First-principles data

| crystal | symmetry | case | theory | remark | result |
|---|---|---|---|---|---|
| WGeSi | Cmmm, orthorhombic | neutral Si-on-W antisite defect (SiW) (next to 4 Ge and 6 Si), 36-atom supercell, referenced to the pure elements | MACE-MPA-0 (machine-learned potential) | - | formation energy E_f 3.26 eV |
| BiSbSeTe2 | Pm, monoclinic | - | SevenNet-l3i5+D3(BJ) (machine-learned potential) | - | K_0 37 GPa |
| ZrSnGe4Si2O16 | Cm, monoclinic | - | r²SCAN | - | heat of formation -2.27 eV atom⁻¹ |
| LaSbTe | P4/nmm, tetragonal | Bi substituting for Sb (BiSb), site fraction 1/8 | PET-OMat-S (machine-learned potential) | - | substitution energy E_sub 0.22 eV |
| In2SbI | P63mc | sheet, 2 layers | r²SCAN+D3(BJ) | doubtful | conduction band minimum below the vacuum level 3.76 eV |
| RuNiAl2 (110) | P4/mmm, tetragonal | t_film = 6.4 Å | PET-OMat-S (machine-learned potential) | - | surface energy σ 1.89 J/m² |
| TaW2ZrSeS7 | Pm, monoclinic | - | MACE-MPA-0 (machine-learned potential) | doubtful: it includes the strain energy of another functional's geometry | heat of formation -0.93 eV atom⁻¹ |
| Fe2CoPd (110) | P4/mmm, tetragonal | t_film = 3.8 Å | GGA-PBEsol | - | mean nearest-neighbour distance 2.372 Å; slab thickness d between the centres of the outermost atoms 1.909 Å; minimum distance between any two atoms 2.297 Å |
| NbSSe | R3m, rhombohedral | - | DFT-LDA | doubtful | D(E) averaged from about 0.4 eV below to about 0.4 eV above E_F 0.687 states/eV per atom |
| rock-salt nickel oxide (001) | - | t_film = 8.4 Å | vdW-DF-cx | not the ground state; doubtful: it includes the strain energy of another functional's geometry | surface energy σ 1.28 J/m² |
| Hf2Zr2N3 (11-20) | R3m, rhombohedral | t_film = 6.4 Å | r²SCAN+rVV10 | doubtful: it includes the strain energy of another functional's geometry | surface energy σ 2.70 J/m² |
| Al3As2Sb | Imm2, orthorhombic | - | PET-OMAD-S (machine-learned potential) | - | V/N 24.8 A^3/atom |
| ScGe2SbTe5 | P3m1, trigonal | neutral Te vacancy (VTe) (next to 6 Ge), 36-atom supercell | DFT-LDA | doubtful | calculated largest energy gap near the Fermi level 0.359 eV |
| ordered AlAs0.5Sb0.5 | P-4m2, tetragonal | neutral Al vacancy (VAl), 32-atom supercell, referenced to the pure elements | PBE+D3(BJ) | doubtful: it includes the strain energy of another functional's geometry | formation energy E_f 2.74 eV |
| ZrPtSi | Pnma, orthorhombic | - | PW91 | doubtful: it includes the strain energy of another functional's geometry | heat of formation -1.16 eV atom⁻¹ |
| W4GaS8 (001) | F-43m, cubic | t_film = 4.9 Å | revPBE | doubtful: it includes the strain energy of another functional's geometry | surface energy σ 0.38 J/m² |
| InAg3 | I4/mmm, tetragonal | - | optB88-vdW | - | D(E) averaged from about 0.2 eV below to about 0.2 eV above E_F 0.305 states/eV per atom; ⟨v_F⟩ 11.99 10⁵ m/s |
| Al4In4Te2Se3S3 | P3m1 | - | PBE+D3(BJ)+SOC | - | heat of formation -0.51 eV atom⁻¹ |
| MgHg2Zn3S6 | Cm, monoclinic | Ga substituting for Zn (GaZn) (site 3 of 3), site fraction 1/6 | r²SCAN | - | calculated largest energy gap near the Fermi level 1.365 eV; calculated occupied-unoccupied gap 0.000 eV |
| molybdenum disilicide (MoSi2) | - | film, in (001) orientation,, thickness t ≈ 8 Å | DFT-LDA | - | lattice parameter along the a axis 3.176 Å; mean nearest-neighbour distance 2.508 Å; thickness between the outermost atoms 6.229 Å |
| HfZr3CN3 | R3m, rhombohedral | S substituting for N (SN) (site 2 of 3), site fraction 1/12 | r²SCAN | - | substitution energy E_sub 1.93 eV |
| marcasite-type osmium diantimonide | - | Ta substituting for Os (TaOs), site fraction 1/8 | r²SCAN | - | substitution energy E_sub 1.09 eV |
| marcasite-type copper diselenide (100) | - | t_film = 10.0 Å | GGA-PBE | - | WF 4.94 eV |
| CuBiOTe | P4/nmm | - | PBE+D3 | - | V/N 19.5 A^3/atom |
| SnSi2Ge3 | Cmc21, orthorhombic | - | GGA-PBEsol | - | avg. distance from Sn to its 4 NNs 2.636 Å |
| ordered InSe0.5S0.5 (100) | Pmn21, orthorhombic | t_film = 4.0 Å | HSE06@PBE | - | ionization potential 5.83 eV |
| SrCaCu2Sb2 | P-3m1 | - | GGA-PBE | - | lattice parameter along the a axis 4.504 Å; c lattice constant 8.515 Å; volumetric mass density 5.530 g cm⁻³; mean nearest-neighbour distance 2.847 Å; minimum distance between any two atoms 2.602 Å |
| A15 Nb3Pb | - | neutral interstitial H (H_i), 32-atom supercell | r²SCAN | - | largest displacement of a host atom 0.113 Å |
| ordered WS0.75Se0.75Te0.5 | P3m1, trigonal | Sb substituting for Te (SbTe) (site 1 of 2), site fraction 1/6 | vdW-DF-cx | doubtful | total spin magnetic moment of the cell 0.489 Bohr magnetons; largest single-site spin moment (m_max) 0.090 Bohr magnetons |
| orthorhombic bismuth sulfide | - | 2D sheet, thickness 1 layer | r²SCAN+D3(BJ) | - | conduction band minimum below the vacuum level 4.26 eV |
| fcc silver | - | - | GGA-PBEsol | - | D(E) averaged from about 0.4 eV below to about 0.4 eV above E_F 0.293 states/eV per atom |
| barium disulfide (BaS2) | C2/c, monoclinic | - | GGA-PBE | - | heat of formation -1.44 eV atom⁻¹ |